When the reaction BuSH → SBu* + H* (by S-H scission, opening one of the surface's Si-N bonds; BuSH = butanethiol) on non-crystalline Si3N4 with 4.3 surface NH2 and 4.3 surface NH per square nanometer (1.16 nm² surface unit cell, gas-phase pressure of 10 Pa) is calculated with transition-state theory on ωB97M-V//r²SCAN+rVV10 (remark: r2SCAN+rVV10 missed its lab check on sticking probabilities; its edge-sharing tetrahedra may be unusually reactive; one patch of a glass that a learned potential made; the slab has a lower form; with estimated vibrations), the log10[k(250 °C)/s⁻¹] for the adsorbed precursor state reacting is 3.9.
When the reaction O-H* + HfCp2Me2 → O-Hf(C5H5)Me2* + CpH (HfCp2Me2 = bis(cyclopentadienyl)dimethylhafnium) at a full inhibitor layer of trimethoxy(propyl)silane (bound by Si(nPr)(OMe)3 + H* → SiC5H13O2* + CH4O; 2.5 per nm²), less one molecule per cell, on non-crystalline HfO2 with 6.7 surface OH groups per square nanometer (1.19 nm² surface unit cell, gas-phase pressure of 10 Pa) is calculated with transition-state theory on ωB97M-V//r²SCAN+rVV10 (remark: not checked against measurements; from a constrained structure, not a true saddle; one patch of a glass that a learned potential made; with estimated vibrations), the log10[k(250 °C)/s⁻¹] for the adsorbed precursor state reacting is -18.7.